First-principles data

1. a-Te-Ga-Sb (15 at.% Ga and 13 at.% Sb, balance Te): r2SCAN+rVV10 (remark: a learned potential made the glass) density 5.65 g/cm³
2. amorphous Hf68Zr23Al9 oxide: r2SCAN+rVV10 (remark: a learned potential made the glass; this method failed its lab check; its conductivities tend to be low) Allen-Feldman thermal conductivity (600 K) 1.02 W/(m K)